First-principles data

We ran r²SCAN on Ca1 Cu2 Si1 in P6_3/mmc, #194 and found that its density is 4.58 g/cm³, its energy above competing phases is -4 meV/atom, its cohesive energy is 3.98 eV/atom and its states at Fermi level is 0.30 per eV per atom.
We ran r2SCAN+rVV10 on As3 S6 Y1 in R-3, #148 and found that its density is 3.23 g/cm³, its energy above competing phases is 137 meV/atom and its cohesive energy is 3.79 eV/atom.
When Ca1 Sb1 Sc1 Te1 in P6_3mc, #186 is calculated with r2SCAN+rVV10, the density is 4.83 g/cm³, the energy above competing phases is 99 meV/atom and the cohesive energy is 4.36 eV/atom.
When Bi1 Ga2 P1 in I-42d, #122 is calculated with r2SCAN+rVV10, the density is 6.30 g/cm³, the energy above competing phases is 57 meV/atom and the cohesive energy is 3.24 eV/atom.
We ran r2SCAN+U on Cu4Mg2V6O21 in P1 and found that its density is 3.56 g/cm³ and its energy above competing phases is 5 meV/atom.
When Hg1 In4 Te3 in P2/c, #13 is calculated with r2SCAN+rVV10, the density is 7.40 g/cm³, the energy above competing phases is 42 meV/atom, the cohesive energy is 2.65 eV/atom and the states at Fermi level is 0.31 per eV per atom.
When Ca3MgSi2O8 (tricalcium magnesium disilicate) in Pmc2_1, #26 is calculated with r2SCAN+U, the density is 3.06 g/cm³ and the energy above competing phases is 55 meV/atom. In the lab, Ca3MgSi2O8 (merwinite, P21/c) shows a density of 3.33 g/cm³.
When Ba1 La3 Se4 in P6_3/mmc, #194 is calculated with r2SCAN+rVV10, the density is 6.07 g/cm³, the energy above competing phases is 25 meV/atom, the cohesive energy is 5.48 eV/atom and the states at Fermi level is 0.54 per eV per atom.
When Ti2 V1 W1 in Fm-3m, #225 is calculated with r²SCAN, the density is 8.62 g/cm³, the energy above competing phases is 71 meV/atom, the cohesive energy is 5.47 eV/atom and the states at Fermi level is 1.16 per eV per atom.
We ran r²SCAN on Sr3Y2Ge3O12 garnet and found that its density is 5.01 g/cm³, its energy above competing phases is -42 meV/atom and its cohesive energy is 5.87 eV/atom.
When Ge1 Sb3 Zr5 in P6_3/mcm, #193 is calculated with GGA-PBEsol, the density is 8.03 g/cm³, the energy above competing phases is -34 meV/atom and the states at Fermi level is 0.49 per eV per atom.
When La1 Ni2 P2 in P4/nmm, #129 is calculated with r²SCAN, the density is 6.86 g/cm³, the energy above competing phases is 10 meV/atom, the cohesive energy is 5.06 eV/atom and the states at Fermi level is 0.40 per eV per atom.
When In4Te3 (tetraindium tritelluride) in Pnnm, #58 is calculated with r²SCAN, the density is 6.02 g/cm³, the energy above competing phases is 13 meV/atom and the cohesive energy is 2.74 eV/atom.
We ran r²SCAN on Ge1 Rh3 Y2 in R-3m, #166 and found that its density is 8.77 g/cm³, its energy above competing phases is -13 meV/atom, its cohesive energy is 5.67 eV/atom and its states at Fermi level is 0.53 per eV per atom.
We ran r²SCAN on Th2(CN2)N2 in P-3m1 and found that its density is 7.69 g/cm³, its energy above competing phases is -161 meV/atom and its cohesive energy is 6.98 eV/atom.
When Co1 Sc3 Si3 in C2/m, #12 is calculated with r²SCAN, the density is 3.97 g/cm³, the energy above competing phases is -4 meV/atom, the cohesive energy is 5.24 eV/atom and the states at Fermi level is 0.44 per eV per atom.